Crystal	Symmetry	System	Functional	Result	observed
β-Si3N4 (0001) surface	P6_3/m	5.8 Å slab	HSE06@PBE	electron affinity 3.41 eV	Si3N4 (amorphous): electron affinity 2 eV
MnCoB4 (110) surface	Pmm2	9.4 Å slab	DFT-r2SCAN	work function 5.20 eV	-